{"compound": "Cmce BaB2Se6(001) on F-43m TbNiSb(110)", "method": "r²SCAN+rVV10 with HSE06 band edges", "remark": "4f levels left out", "valence offset (film less substrate) [eV]": -1.21, "conduction offset (film less substrate) [eV]": 0.931}
{"compound": "P-3m1 CaMg2Bi2 (0001)/P6_3/mmc BaAgSb (11-20) heterostructure, fit 2", "method": "r²SCAN+rVV10 with HSE06 band edges", "valence offset (film less substrate) [eV]": 0.0936, "conduction offset (film less substrate) [eV]": 0.309}
{"compound": "Pnma La2TiO5 (001)/Cmcm Gd3NbO7 (100) heterostructure", "method": "r²SCAN+rVV10 with HSE06 band edges", "remark": "4f levels left out", "valence offset (film less substrate) [eV]": 0.572, "conduction offset (film less substrate) [eV]": 1.41}
{"compound": "R-3m RbYS2 (10-14)/P6_3/mmc MoSe2 (0001)", "method": "r²SCAN+rVV10", "work of separation [J/m²]": 0.329, "shortest distance across [Å]": 3.49, "interface dipole [eV]": -0.383}
{"compound": "P-3m1 ZrSe2(0001) on Fd-3m Si(111)", "method": "r²SCAN+rVV10 with HSE06 band edges", "valence offset (film less substrate) [eV]": 0.278, "conduction offset (film less substrate) [eV]": 0.00804}
{"compound": "P6/mmm SrAg5(0001) on R-3c NaNO3(0001)", "method": "r²SCAN+rVV10", "shortest distance across [Å]": 2.24, "interface dipole [eV]": 0.131}
{"compound": "I4/mmm Ba4Sb2O (101)/I-42d CuInS2 (103)", "method": "r²SCAN+rVV10", "work of separation [J/m²]": 1.54, "shortest distance across [Å]": 2.14, "interface dipole [eV]": -2.97}
{"compound": "Tl (0001) on an AlPO4 (10−12) substrate", "method": "r²SCAN+rVV10", "spacing [Å]": 2.89}
{"compound": "P4_2/mnm MoO2 (100)/R-3m KPrTe2 (10-14)", "method": "r²SCAN+rVV10", "shortest distance across [Å]": 2.28, "interface dipole [eV]": 0.832}
{"compound": "1L-BN/1L-HfSe2", "method": "HSE06 with r²SCAN's spin-orbit shift", "theoretical lower sheet's gap [eV]": 1.13, "theoretical upper sheet's gap [eV]": 5.65}
{"compound": "Fm-3m TiN (100) contact on R-3m Cs2O (0001)", "method": "r²SCAN+rVV10 with HSE06 band edges", "remark": "this method failed a lab check: a barrier's change between two metals on one substrate", "electron barrier [eV]": 1.66, "hole barrier [eV]": 0.609}
{"compound": "P2_1/c Pt5Se4 (001) contact on Fm-3m Na2Se (110)", "method": "r²SCAN+rVV10 with HSE06 band edges", "remark": "this method failed a lab check: a barrier's change between two metals on one substrate", "electron barrier [eV]": 1.30, "hole barrier [eV]": 1.64}
{"compound": "Li dissolved in Al at 650 K", "method": "DFT (r2SCAN)", "free energy of segregation to grain boundaries [eV]": -0.202, "segregation energy at the deepest site [eV]": -0.215, "volume added per dissolved atom [Å³]": 0.277}
{"compound": "C2/m Hf2Te(100) on P21/c MoO2(10-1)", "method": "r²SCAN+rVV10", "work of separation [J/m²]": 2.45, "shortest distance across [Å]": 2.01, "contact potential [eV]": -0.687}
{"compound": "Cmcm Sr3Sn2O7 (100)/F-43m GaAs (100)", "method": "r²SCAN+rVV10", "work of separation [J/m²]": 1.06, "shortest distance across [Å]": 1.92, "interface dipole [eV]": -2.72}
{"compound": "Fd-3m LuRh2 (111)/P2_1/c Co2Al9 (001)", "method": "r²SCAN+rVV10", "work of separation [J/m²]": 4.45, "shortest distance across [Å]": 2.35, "contact potential [eV]": 1.09}
{"compound": "P63/mcm Zr5Si3(10-10) on P-6m2 NbN(10-11)", "method": "r²SCAN+rVV10", "work of separation [J/m²]": 3.42, "shortest distance across [Å]": 2.34, "contact potential [eV]": -0.0984}
{"compound": "Pna21 ZnSiN2(010) on Pnma BeAl2O4(101)", "method": "r²SCAN+rVV10 with HSE06 band edges", "valence offset (film less substrate) [eV]": 1.53, "conduction offset (film less substrate) [eV]": -2.00}
{"compound": "F-43m BeTe(110) on Pm-3m SrZrO3(110)", "method": "r²SCAN+rVV10", "work of separation [J/m²]": 1.78, "shortest distance across [Å]": 1.49, "interface dipole [eV]": 1.67}
{"compound": "Fm-3m Ar (111)/P6_3mc ZnO (0001)B heterostructure, fit 3", "method": "r²SCAN+rVV10 with HSE06 band edges", "valence offset (film less substrate) [eV]": -5.23, "conduction offset (film less substrate) [eV]": 2.66}
{"compound": "Pnma MoO3 (100)/P-4m2 CdZnTe2 (100) [zincblende (110)]", "method": "r²SCAN+rVV10", "work of separation [J/m²]": 0.191, "shortest distance across [Å]": 3.06, "interface dipole [eV]": 1.12}
{"compound": "film of Ga on Cd2SeTe (110)", "method": "DFT (r2SCAN)", "interface energy [J/m²]": 0.518}
{"compound": "film of Ag on CdS (0001)", "method": "DFT (r2SCAN)", "interface energy [J/m²]": 0.657}
{"compound": "Ba2SrO3", "space_group": "P-3m1", "method": "DFT (r2SCAN)", "density [g/cm³]": 5.72, "energy above competing phases [meV/atom]": 21, "cohesive energy [eV/atom]": 5.21}